Computed values

Calculations on an interstitial Mo in fluorinated silica glass (SiOF) containing 7% F (charge 0 e, most stable site in each amorphous cell, cell-averaged) with PBEsol on r²SCAN geometries (remark: not checked against measurements; the glass is a bond-switching model; the glass settled further in some cells) yield a solution energy (against bulk Mo) of 5.73 eV and a solution energy (against a free Mo atom) of -1.39 eV.